compound & space group & system & functional & remark & result & experiment \\
\hline
Pd₂GeSi & P2₁/m, no. 11 & - & PBEsol & - & incompressibility 156 GPa & - \\
zinc-blende GaSb & F-43m & (110) surface, 17.1 Å film & PBE & - & electron affinity χ 3.86 eV & electron affinity = 4.06 eV (single crystal, (110) face, photoelectric threshold minus gap) \\
PbO-type iron(II) telluride & - & - & LDA & - & DOS within ~0.4 eV of E_F 0.690 states/eV per atom; spin polarization near E_F 16.00 %; max. atomic spin moment m_s 2.366 μB & ordered moment = 2.3 μB (for Fe, approximate) \\
cobalt nickel germanide CoNiGe₂ & Pmc2₁, no. 26 & (010) slab, film 6.0 angstroms in thickness & PET-OMat-S (machine-learned potential) & - & surface formation energy 1.77 J/m2 & - \\
Ga₄NAs₃ & I-42m, no. 121 & - & PBE & - & lattice constant a 5.466 angstrom; lattice constant c 10.75 angstrom; ρ_calc 5.352 g/cc; mean nearest-neighbour (NN) spacing 2.201 angstrom; mean shortest distance from Ga to any other atom 2.033 angstrom & - \\
MgZnSSe & P3m1 & - & HSE06@PBE & - & theoretical E_g 3.06 eV & - \\
MoW2N3 & R32 & Ta substituting for W, 12.5% Ta & LDA & - & DOS within ~0.4 eV of E_F 0.514 states/eV per atom & - \\
BiScSSeTe & - & neutral Se monovacancy (next to 2 Bi and 1 Sc) in a sheet, 20-atom simulation cell & PBE & doubtful & E_vac − E_VBM 4.97 eV & - \\